HSE06 hybrid DFT run on intermetallic AmBi in No. 166 finished: calculated band-gap energy = 0.0 eV
AM05 run on BaMoSe3 (barium molybdenum selenide) in No. 194, 4 GPa finished: calculated band-gap energy = 0.0 eV
HSEsol run on UIr2Ge2 (uranium iridium germanide) in No. 139 (remark: not the ground state) finished: calculated band-gap energy = 0.0 eV
r2SCAN meta-GGA run on intermetallic Pt5Cu in No. 189 finished: calculated band-gap energy = 0.0 eV